Simulation summary

We ran r2SCAN+U on a random alloy of MgV1.75Al0.25O4 (space group I41/a) and found that its net spin magnetic moment per atom is 0.00 μB/atom.
When a random mixed crystal of Ni0.75Co0.25O (space group Fm-3m) is calculated with r2SCAN+U, the net spin magnetic moment per atom is 0.00 μB/atom.
When a random mixed crystal of Gd0.875Y0.125NbO4 (space group C2/c) is calculated with r²SCAN, the net spin magnetic moment per atom is 0.00 μB/atom.
We ran r2SCAN+U on a random alloy of Fe0.5Cr1.5O3 (space group R-3c) and found that its net spin magnetic moment per atom is 0.00 μB/atom.